Ag3InF7 [Cm]
functional: r²SCAN+rVV10
crystal density: 6.17 g/cm3
decomposition energy (negative if stable): 45 meV per atom
cohesive energy: 3.47 eV atom⁻¹

Sn4FeLa2 [Amm2]
functional: r²SCAN
crystal density: 7.08 g/cm3
decomposition energy (negative if stable): 47 meV per atom
cohesive energy: 4.23 eV atom⁻¹
DOS at E_F: 0.44 per eV per atom

V2ScO6 [P1]
functional: r²SCAN+U
crystal density: 3.77 g/cm3
decomposition energy (negative if stable): 64 meV per atom

trisodium trithioarsenite [P2_13]
functional: r²SCAN+rVV10
crystal density: 2.63 g/cm3
decomposition energy (negative if stable): -56 meV per atom
cohesive energy: 3.26 eV atom⁻¹
expt.: density = 2.47 g/cm³

VTa4Si3 [I4/mcm]
functional: r²SCAN
crystal density: 11.78 g/cm3
cohesive energy: 6.96 eV atom⁻¹
DOS at E_F: 0.421 per eV per atom

SnPbTe2 [R-3m]
functional: r²SCAN
crystal density: 7.17 g/cm3
decomposition energy (negative if stable): 6 meV per atom
cohesive energy: 3.03 eV atom⁻¹

Mg3WN4 [Pmn21]
functional: r²SCAN
crystal density: 5.05 g/cm3
decomposition energy (negative if stable): -153 meV per atom
cohesive energy: 5.11 eV atom⁻¹

AlNi3La3 [Cmcm]
functional: r²SCAN
crystal density: 6.84 g/cm3
decomposition energy (negative if stable): 14 meV per atom
cohesive energy: 4.56 eV atom⁻¹
DOS at E_F: 0.80 per eV per atom

Ce4OsIr [C2/c]
functional: r²SCAN+rVV10
crystal density: 10.61 g/cm3
decomposition energy (negative if stable): 26 meV per atom
cohesive energy: 5.94 eV atom⁻¹
DOS at E_F: 1.88 per eV per atom

Al2MgTe4 [I-4]
functional: r²SCAN+rVV10
crystal density: 4.32 g/cm3
decomposition energy (negative if stable): -18 meV per atom
cohesive energy: 3.43 eV atom⁻¹

TiSnO4 [I41md]
functional: r²SCAN
crystal density: 5.66 g/cm3
decomposition energy (negative if stable): 49 meV per atom
cohesive energy: 5.77 eV atom⁻¹

AlPt2Ba [Pnma]
functional: r²SCAN
crystal density: 10.57 g/cm3
decomposition energy (negative if stable): 151 meV per atom
cohesive energy: 5.09 eV atom⁻¹
DOS at E_F: 0.35 per eV per atom